First-principles data

| Compound | Space group | System | Functional | Directional harmonic mean hole mass ⟨1/mh*⟩⁻¹ [mₑ] | E(ε) − E(0) [meV/atom] | avg. in-plane stress (+ = tension) [GPa] |
|---|---|---|---|---|---|---|
| magnesium germanium nitride | P2_1/c, monoclinic | (010) in-plane biaxial strain of +2%, no out-of-plane cell relaxation | PBE | 0.851 | 8.603 | 5.122 |